Q: What does r2SCAN+rVV10 give for a 4-atom Ti cluster on Rh(111) (lowest form found, unreacted with the surface) (remark: this method missed its lab check; rests on an intact structure that is metastable against reacting with the surface; the slab's magnetism may be an artefact)?
A: The ΔE of fission into supported clusters of size 2 and 2 is -0.51 eV.

Q: What does r2SCAN+rVV10 give for an adsorbed rhodium cluster of 4 atoms on clean α-MoO₃(010) (most stable configuration found, no reaction with the surface) (remark: this method missed its lab check; an atom lies within the surface; includes a change of depth between the clusters)?
A: The ΔE of fission into supported clusters of size 2 and 2 is 0.67 eV.

Q: What does r2SCAN+rVV10 give for a 4-atom Mn cluster on Si(111), with one CH3 on each top Si atom (lowest form found, unreacted with the surface) (remark: this method missed its lab check; includes a change of depth between the clusters; rests on an intact structure that is metastable against reacting with the surface)?
A: The ΔE of fission into supported clusters of size 2 and 2 is 0.08 eV.